Simulation summary

1. CuAl6 in I4/mmm, -1.5% biaxial strain in the (001) plane: DFT-r2SCAN density of states N(E) averaged over approximately E_F ± 0.2 eV 0.341 states/eV per atom, total energy per atom referenced to zero strain 2.949 meV/atom, average in-plane normal stress (+ tensile, − compressive) -2.241 GPa
2. Ni4FeGa5 in P4/mmm, on the lattice of Ru4FeGa5: DFT-PBEsol density of states N(E) averaged over approximately E_F ± 0.2 eV 0.559 states/eV per atom
3. Al3 Co1 Mn2 in P4/mmm, ε_biax = -3% in the (001) plane: r²SCAN-L density of states N(E) averaged over approximately E_F ± 0.2 eV 0.404 states/eV per atom, spin polarization ratio near the Fermi energy -18.29 %, largest atomic spin magnetic moment 2.459 μ_B
4. BaRh3Ni2 in P6/mmm: DFT-HSE06 density of states N(E) averaged over approximately E_F ± 0.2 eV 0.721 states/eV per atom
5. Co2 Cu3 In5 in P3m1, P = 16 GPa: DFT-PBEsol (remark: doubtful: the run may have ended in a false, metastable or unconverged electronic or spin state) density of states N(E) averaged over approximately E_F ± 0.2 eV 0.567 states/eV per atom, spin polarization ratio near the Fermi energy -12.18 %, largest atomic spin magnetic moment 0.855 μ_B
6. N1 Ru1 Zr2 in Immm: DFT (LDA) density of states N(E) averaged over approximately E_F ± 0.2 eV 0.975 states/eV per atom, ⟨v_F⟩ 2.528 10⁵ m/s
7. Zr2Ni4GaSb in P-3m1, -1% uniaxial strain along [1-100]: DFT-PBEsol density of states N(E) averaged over approximately E_F ± 0.2 eV 0.545 states/eV per atom, total energy per atom referenced to zero strain 0.931 meV/atom, σ_uniaxial (tensile > 0) -2.009 GPa
8. 1T-TiTe₂, -1% uniaxial deformation along [112̄0]: r²SCAN+D3(BJ) density of states N(E) averaged over approximately E_F ± 0.2 eV 0.423 states/eV per atom, ⟨v_F⟩ 4.097 10⁵ m/s, total energy per atom referenced to zero strain 0.577 meV/atom, σ_uniaxial (tensile > 0) -0.718 GPa
9. ZrTe2, sheet: DFT (LDA) density of states N(E) averaged over approximately E_F ± 0.2 eV 0.346 states/eV per atom
10. Ge1 Ni2 in P6̄2m, fixed Pt₂Ge cell: DFT-r2SCAN density of states N(E) averaged over approximately E_F ± 0.2 eV 0.470 states/eV per atom
11. La1 O2 in P4₂/mnm: DFT-PBEsol (remark: doubtful: a missing or small moment may come from starting with too little spin, or none) density of states N(E) averaged over approximately E_F ± 0.2 eV 0.301 states/eV per atom, energy relative to the C2/m phase 435.0 meV/atom
12. CoNi3PtGe in P3m1: DFT-r2SCAN density of states N(E) averaged over approximately E_F ± 0.2 eV 0.710 states/eV per atom, spin polarization ratio near the Fermi energy -42.48 %, largest atomic spin magnetic moment 1.535 μ_B
13. Mn2Fe3Pt2Ni in Pmm2, at 3 GPa: DFT-PBEsol (remark: not the ground state; doubtful: it relaxed to a cell whose proportions differ from the given one's by over 8%) density of states N(E) averaged over approximately E_F ± 0.2 eV 1.037 states/eV per atom, spin polarization ratio near the Fermi energy 17.75 %, largest atomic spin magnetic moment 2.187 μ_B
14. Zr3S3Se2Te in P3m1, -0.8% biaxial strain in the (0001) plane: HSE06+D3(BJ) density of states N(E) averaged over approximately E_F ± 0.2 eV 0.153 states/eV per atom
15. Re4 Si1 V3 in Pmmm: r²SCAN+rVV10 density of states N(E) averaged over approximately E_F ± 0.2 eV 0.488 states/eV per atom
16. Ge2 Sc1 in Cmcm: rSCAN density of states N(E) averaged over approximately E_F ± 0.2 eV 0.378 states/eV per atom